DFT results

Zr₄NiSi in P4/mcc by r²SCAN → largest spin moment within a sphere 0.11 μB